First-principles data

Within PBEsol, the band of the Si-O stretch of OH bonded to Si (mixed with the bend of OH bonded to Si; motion of the slab's own bonds; the lower in wavenumber of 2 such; one mode per cell) at the reacting site after the step Hf-O-H* + ZrCl4 → Hf-O-ZrCl3* + HCl (earlier: HfCl4 binds at O-H and loses Cl as HCl, then H2O replaces the grafted group's Cl with OH, releasing HCl (three times)) on low-cristobalite SiO2(101) (single-silanol coverage: 4.9 nm⁻²) (1.6 nm² cell) (remark: not checked against measurements; the product may have lower forms; rough, from few k-points) is found to have a per-cell infrared absorption intensity summed over x and y in the surface plane of 37 km/mol.
The band of the wag of NH2 bonded to Hf and Si (mixed with the twist of NH2 bonded to Hf and Si; antisymmetric Si-N stretch of N bonded to Hf and two Si; the 2nd highest in wavenumber of 4 such; one mode per cell) at the reacting site after the step N-H* + HfI4 → N-HfI3* + HI on β-Si3N4(0001) surface terminated with 6.0 NH2 and 6.0 NH per nm² (1.5 nm² cell) was studied in PBEsol (remark: not checked against measurements; the product may have lower forms), where its integrated IR absorption intensity per cell, polarised along the surface normal equals 6.2 km/mol.